Task: estimate the LDA+SOC result for monoclinic Pt₂Ni₃Si₂ (space group C2/m).
Answer: theoretical band gap 0.0 eV

Q: What does hybrid DFT (HSE06) give for the (112̄0) surface of rhombohedral BaIrNiZn (space group R3m) (4.3 Å film)?
A: The density of states within about 0.2 eV of the Fermi level is 0.432 states/eV per atom.

Task: estimate the DFT (PBEsol) result for a (100) film of BaAu₂InSn (about 9 Å thick, with Ag for the outermost Au).
Answer: work function 3.8 eV

Task: estimate the MACE-MPA-0 (machine-learned potential) result for neutral Mo on the W site (Mo_W) in orthorhombic NbW₂MoS₈ (space group Imm2) (24-atom cell, from the pure elements) (remark: doubtful: it includes the strain energy of another functional's geometry).
Answer: defect formation energy -0.2 eV

Q: What does DFT (PBEsol) give for the (110) surface of monoclinic Pt₂ZnSi₂ (space group C2/m) (4.1 Å film)?
A: The work function is 4.7 eV.

Task: estimate the r2SCAN+rVV10 result for a neutral In vacancy (next to 3 P and 1 Sb) in In2Ga4P3Sb3 (space group P3m1) (48-atom cell, from the pure elements).
Answer: defect formation energy 3.3 eV

Q: What does DFT (PBEsol) give for a (100) film of Hf₃Si (about 11 Å thick, with Ti for the outermost Hf)?
A: The density of states within about 0.2 eV of the Fermi level is 0.955 states/eV per atom, the spin polarisation near the Fermi level is 4.64 % and the largest spin moment on one atom is 0.543 μB.

Task: estimate the MACE-MPA-0 (machine-learned potential) result for the (110) surface of tetragonal CaNbRh₂ (space group P4/mmm) (11.1 Å film).
Answer: surface energy 1.1 J/m2

Q: What does DFT (PBEsol) give for a neutral missing Si atom (V_Si) (next to 1 Ge and 3 Si) in triclinic ordered Sn₀.₆Ge₀.₁Si₀.₃ (space group P1) (30-atom cell)?
A: The largest shift of a host atom is 1.965 Å.

Task: estimate the HISS result for Pb at the Ti position (Pb_Ti) in 211 MAX phase Ti₂AlC (1 in 16).
Answer: density of states within about 0.4 eV of the Fermi level 0.259 states/eV per atom

Task: estimate the HISS result for the (112̄0) surface of trigonal TlGeSbBr₆ (space group P312) (3.6 Å film) (remark: doubtful: the cells may differ in a second way, such as a distortion that only some of them made, so their differences needn't come from the stated change).
Answer: theoretical smallest direct gap 3.341 eV

Q: What does DFT (r2SCAN) give for the (101) surface of tetragonal BaPd₄Ge₄ (space group I4/m) (8.3 Å film)?
A: The density of states within about 0.2 eV of the Fermi level is 0.378 states/eV per atom.

Task: estimate the HSE06+D3(BJ) result for a neutral Hf vacancy in HfAt4 (space group P-1) (30-atom cell).
Answer: theoretical widest gap near the Fermi level 1.370 eV and theoretical gap between filled and empty levels 1.370 eV

Q: What does rev-vdW-DF2 give for the (112̄0) surface of hexagonal LiBa₂AgP₂ (space group P6̄m2) (6.7 Å film)?
A: The electron affinity is 2.6 eV.

Task: estimate the hybrid DFT (HSE06) result for Cd at the Au position (Cd_Au) in tetragonal Pd₂AuIn (space group P4/mmm) (1 in 8).
Answer: substitution energy -0.2 eV

Q: What does DFT (r2SCAN) give for neutral Co on the P site (Co_P) in orthorhombic CoPTe (space group Pmn2₁) (24-atom cell, from the pure elements)?
A: The defect formation energy is 2.8 eV.